DFT results

r²SCAN+rVV10 predicts that monoclinic thallium mercury uranium sulfide Tl2HgUS4 in No. 10 has an energy spacing of the two uppermost valence bands of 0.18 eV.